First-principles data

Formula	Symmetry	Functional	Remark	Result	experiment
hexagonal Ni7B3	No. 186	r2SCAN	-	orbital-resolved DOS at EF for Ni 3d (eV⁻¹ per Ni atom) 0.53; orbital-resolved DOS at EF for B 2p (eV⁻¹ per B atom) 0.21	-
CaSc5Ag6	Immm	r2SCAN	-	ΔHf -0.25 eV per atom	-
Sr3Mg2Al4	C2/m	r2SCAN	-	CIE 1976 lightness 80; redness (a*) -2; b* 3; CIELAB chroma 3	-
monoclinic C15H20Cl2NRh	No. 11	r²SCAN+rVV10	-	electron density-of-states effective mass 6.9 m_0; effective density of states at the conduction band edge at 300 K 4.5e+20 cm⁻³; energy separation between the two lowest conduction bands 0.00 eV; hole effective mass mp* 27 m_0; valence-band density-of-states effective mass 15 m_0; effective density of states in the valence band at 300 K 1.5e+21 cm⁻³	-
hexagonal GaNiV	No. 194	r2SCAN	-	volume per atom 12.8 Å^3/atom	-
monoclinic Al4Ga5Ag	No. 12	r2SCAN	-	orbital-resolved DOS at EF for Ag 4d (eV⁻¹ per Ag atom) 0.067; orbital-resolved DOS at EF for Ga 4s (eV⁻¹ per Ga atom) 0.091; orbital-resolved DOS at EF for Ga 4p (eV⁻¹ per Ga atom) 0.27; orbital-resolved DOS at EF for Al 3p (eV⁻¹ per Al atom) 0.20	-
triclinic CrIn2ZnO6	No. 1	r²SCAN+U shifted to the HSE06 gap	-	computed onset–gap separation (E_onset − E_gap) 0.16 eV; photon energy hν at the 10 per micron onset of direct absorption 2.59 eV; direct optical absorption coefficient α at λ = 589 nm 0.00 per μm; maximum theoretical PV efficiency for a 0.5-micrometer-thick absorber (direct absorption only) 11.6 %	-
orthorhombic FeTlO3	No. 62	r²SCAN+U	-	principal EFG component Vzz at the Tl site -16.2 ×10²¹ V/m²; (Vxx − Vyy)/Vzz at the Tl site 0.20; principal EFG component Vzz at the Fe site 2.73 ×10²¹ V/m²; (Vxx − Vyy)/Vzz at the Fe site 0.29	-
orthorhombic chromium(VI) oxide	No. 62	r²SCAN+rVV10	-	distance between the nearest chromium and oxygen atoms 1.56 Å	-
monoclinic FeMgBaF7	No. 14	r²SCAN+U	-	maximum spin moment within an atomic sphere 4.04 μB; energy of the most stable non-altermagnetic spin configuration with respect to the most stable altermagnetic one -0.4 meV per magnetic atom	-
monoclinic Ga2NiLa2	No. 12	r2SCAN	-	computed band gap Eg 0.00 eV	-
tetragonal CuPdTi2	No. 123	r2SCAN	-	interband ε2 at 3 eV 13; interband ε2 at 5 eV 9.8	-
monoclinic Sn3Se2S2	No. 12	r²SCAN+rVV10	-	average Bader charge of Sn 1.15 e; average Bader charge of Se -0.75 e; average Bader charge of S -0.98 e	-
monoclinic RuNi2Na2O6	No. 12	r²SCAN+U	-	volume per atom 11.2 Å^3/atom	-
monoclinic YBa2Te3	No. 12	HSE06	-	computed band gap with SOC 0.00 eV	-
orthorhombic RbV2O13I3	No. 46	r²SCAN shifted to the HSE06 gap	-	static refractive index n(0) 2.16; electronic part of the relative permittivity (εel) 4.69; RI at 589 nm 2.30; long-wavelength birefringence 0.287; birefringence at a wavelength of 589 nm 0.412; photon energy hν at the 1 per micron onset of direct absorption 2.78 eV	-
tetragonal Al4Au3Sr2Si	No. 115	r2SCAN	-	ρλ along the worst axis 34.5 ×10⁻¹⁶ Ω m²	-
Ni4CuZn5	P4/mmm	r2SCAN	-	ρλ along the worst axis 11.9 ×10⁻¹⁶ Ω m²	-
Ba2CuUO6	I4/m	r²SCAN+U	-	principal EFG component Vzz at the Ba site -1.88 ×10²¹ V/m²; (Vxx − Vyy)/Vzz at the Ba site 0.00; magnitude of CQ(Ba) 10.7 MHz; highest zero-field quadrupole resonance frequency of the Ba nuclei 5.37 MHz; principal EFG component Vzz at the Cu site -16.5 ×10²¹ V/m²; (Vxx − Vyy)/Vzz at the Cu site 0.00	-
Rb2TiSi3O9	P63/m	r2SCAN	-	principal EFG component Vzz at the Rb site 6.55 ×10²¹ V/m²; (Vxx − Vyy)/Vzz at the Rb site 0.00; magnitude of CQ(Rb) 21.2 MHz; highest zero-field quadrupole resonance frequency of the Rb nuclei 10.6 MHz; principal EFG component Vzz at the Ti site -1.16 ×10²¹ V/m²; (Vxx − Vyy)/Vzz at the Ti site 0.00	-
tetragonal Y8Si5As	No. 82	r2SCAN	-	ΔHf -0.94 eV per atom	-
rhombohedral yttrium oxide fluoride	-	r²SCAN shifted to the HSE06 gap	-	ordinary index no at 589 nm (E ⊥ c) 1.80; RI at 589 nm (along c) 1.77	YOF (orthorhombic): refractive index 1.76 (at 589 nm)
monoclinic IrRh2RuLa8	No. 10	r2SCAN	-	density of states at the Fermi level 0.77 per eV per atom	-
tetragonal InBO2	No. 76	r2SCAN	-	elastic constant C16 -2.7 GPa	-
trigonal Al6PdSr2	No. 164	r2SCAN	-	average Bader volume per Sr atom 18.8 Å^3; average Bader volume per Pd atom 30.1 Å^3; average Bader volume per Al atom 20.5 Å^3	-
HfPSe	P4/nmm	r²SCAN+rVV10	-	Re(ε) at 633 nm 4.7; ε″(633 nm) 7.0	-
tetragonal GaCaBa2	No. 123	r2SCAN	metallic, and in good metals electrons carry most of the heat	Pugh's ductility index (B/G) 1.48; longitudinal speed of sound 2.93 km/s; shear wave velocity 1.75 km/s; average acoustic velocity 1.93 km/s; θD 163 K; κ_min 0.29 W/m-K	-
Cu6MnO8	Fm-3m	r²SCAN+U	-	magnetic moment per atom 0.15 μ_B/atom	-
monoclinic IrHBr4	No. 15	r²SCAN+rVV10	-	average Bader volume per Ir atom 16.5 Å^3; average Bader volume per H atom 3.9 Å^3; average Bader volume per Br atom 31.6 Å^3	-
triclinic NpCoKN3	No. 2	HSE06	-	computed lowest direct bandgap 0.68 eV	-
hexagonal Al6Mg2CaO12	No. 174	r2SCAN	-	first-order pressure coefficient of the electronic gap 17.2 meV/GPa; computed V(dE_g/dV) -3.73 eV; computed slope of the minimum direct gap vs. ln(V/V0) -3.62 eV; bulk modulus 217 GPa	-
monoclinic PuThNa2N4	No. 10	HSE06	-	computed lowest direct bandgap 1.59 eV	-